First-principles data

With DD-PBE0 on HSE06 geometries, we obtain for a magnesium-on-aluminum substitution adjacent to a fluorine-on-oxygen substitution (MgAl–FO) in alpha-aluminum oxide (space group #167) (charge +1, spin 1/2, about C1 symmetry, nucleus: Al with 6 O at 1.82 to 2.08 Å, 2.08 Å from the atom with the most spin) (remark: HSE06, which gave the structure, may spread the hole too far) a quadrupole coupling eQVzz/h of ²⁷Al of 4.19 MHz and a net spin on the atom (in its Voronoi cell) of -0.005 electrons.
With r²SCAN on HSE06 geometries, we obtain for a sulfur-on-nitrogen substitution adjacent to a hafnium-on-aluminum substitution (SN–HfAl) in AlN (aluminum nitride) (charge 0, spin 1, about C3v symmetry, nucleus: Al with 4 N at 1.89 to 1.93 Å, 4.39 Å from the atom with the most spin) a quadrupole coupling eQVzz/h of ²⁷Al of 4.22 MHz and a net spin on the atom (in its Voronoi cell) of 0.009 electrons.